ordered CdSe$_{0.2}$Te$_{0.8}$ (space group I4/mmm, no. 139), uniaxially strained by -2% along [110] by SevenNet-l3i5 (machine-learned potential) => atomic volume 27.7 Å^3/atom